r2SCAN+rVV10 gives NaCl-type MgO with 4 Ca substituted for Mg per 16 formula units (single SQS, relaxed to zero stress) (remark: not checked against measurements) an energy relative to 0.75 rock-salt MgO + 0.25 rock-salt CaO of 182.9 meV per formula unit.